Simulation summary

formula	symmetry	case	functional	remark	surface energy per unit area [J m-2]	experiment
Cu5In	Cmmm	(100) surface, 7.6 Å film	PET-OMAD-S (machine-learned potential)	-	1.47	-
ZnSe	R3m	(11-20) slab, 6.0 Å film	r2SCAN	-	0.41	ZnSe (F-43m): surface energy = 0.6 J/m² ((110) face, fracture energy, fracture experiments)
Hf₅In₃	P4/mmm	(110) slab, 4.3 Å film	r2SCAN+D3(BJ)	doubtful: it includes the strain energy of another functional's geometry	1.79	-
GeSiN2O	Cc	(010) surface, 8.5 Å film	MACE-MPA-0 (machine-learned potential)	-	1.67	-
GaO	Immm	(010) slab, 9.9 Å film	r2SCAN	-	0.60	-
BaPdO₃	C2/m	(010) slab, 11.3 Å film	r2SCAN+D3(BJ)	-	0.98	-
Ba₂CrO₃F	P4/nmm	(100) slab, 3.9 Å film	r2SCAN+rVV10	doubtful: it includes the strain energy of another functional's geometry	0.98	-
SrPt₂CuGa	I-4m2	(100) slab, 6.3 Å film	SevenNet-0 (machine-learned potential)	-	0.94	-
Hf5Bi4	I4/m	(001) surface, 3.8 Å film	r2SCAN+D3(BJ)	-	1.34	-
Ru5AuGa6	Immm	(001) surface, 6.4 Å film	optB88-vdW	doubtful: it includes the strain energy of another functional's geometry	1.70	-
Ir₂CoAl₄	R-3m	(0001) slab, 13.3 Å film	BEEF-vdW	-	1.56	-
RbScTe2	R-3m	(11-20) surface, 4.3 Å film	r2SCAN	-	0.24	-
CaZnSn	Pnma	(001) slab, 7.9 Å film	PBEsol	-	0.93	-
BiBO3	P21/c	(001) surface, 7.9 Å film	PBEsol	-	0.51	-
NaLi₂LaP₂	P-3m1	(11-20) slab, 10.7 Å film	HSE06	-	0.93	-
Zr₅Se₄	I4/m	(110) slab, 21.9 Å film	PET-OMat-S (machine-learned potential)	-	0.50	-
Ag₂O₃	Fdd2	(110) slab, 16.2 Å film	PET-MAD-S 1.6 (machine-learned potential)	-	1.58	-
NiAgAl₂	P4/mmm	(110) slab, 6.1 Å film	TM	doubtful: it includes the strain energy of another functional's geometry	1.59	-
Cs₂Sb₂Al₂O₇	P-3m1	(10-11) slab, 8.7 Å film	BLYP	doubtful: it includes the strain energy of another functional's geometry	0.60	-
Rb₂PdH₄	P4₂/mnm	(100) slab, 11.6 Å film	HSE06	-	0.18	-
fluorite-type AuGa₂	-	(111) slab, 3.5 Å film	PBEsol	-	0.70	-
YScAu₂Ge₂	P3m1	(11-20) slab, 4.4 Å film	HSE06	doubtful: it includes the strain energy of another functional's geometry	1.23	-
ScFeAl₂	P4/mmm	(110) slab, 4.1 Å film	HSE06	doubtful: it includes the strain energy of another functional's geometry	1.32	-
CrPtNi3	C2/m	(100) surface, 6.3 Å film	HSE06	doubtful: it includes the strain energy of another functional's geometry	1.93	-